DFT results

trigonal AuAgPd2In2 in P3m1, +3% biaxial strain parallel to (0001) / DFT-LDA / DOS near EF (about ±0.2 eV): 0.392 states/eV per atom
SrAg4Zn in P-6m2, +3% biaxial strain in the (0001) plane / HISS / DOS near EF (about ±0.2 eV): 0.368 states/eV per atom / strain-induced change in total energy: 9.019 meV/atom / mean biaxial stress (tension positive): 1.978 GPa
tetragonal Lu2CuO4 in I4/mmm / DFT (r2SCAN) / DOS near EF (about ±0.2 eV): 0.095 states/eV per atom
orthorhombic V2Cu3Ni3 in Pmmm, uniaxial strain ε = +2.4% along [010] / TASK / DOS near EF (about ±0.2 eV): 0.983 states/eV per atom / spin polarisation near the Fermi level: 90.27 % / largest atomic spin magnetic moment: 2.158 μ_B
monoclinic Pd2Cd in C2/m / DFT (r2SCAN) / DOS near EF (about ±0.2 eV): 0.350 states/eV per atom / isotropic shear modulus μ (Hill approximation): 42.05 GPa / Hill-averaged Young's modulus: 114.8 GPa / Hill-averaged Poisson ratio: 0.365 / longitudinal wave velocity of the polycrystalline aggregate: 4.222 km s⁻¹ / transverse sound velocity vt of the polycrystalline aggregate: 1.948 km s⁻¹
hexagonal Zr3Ti3GaBi2 in P-62m / vdW-DF3-opt2 / DOS near EF (about ±0.2 eV): 0.346 states/eV per atom
tetragonal NbIr2Co in P4/mmm / vdW-DF-cx / DOS near EF (about ±0.2 eV): 0.533 states/eV per atom / average band velocity magnitude at EF: 4.826 10⁵ m/s
rhombohedral Sc4Pd3 in R-3m / AM05 / DOS near EF (about ±0.2 eV): 0.859 states/eV per atom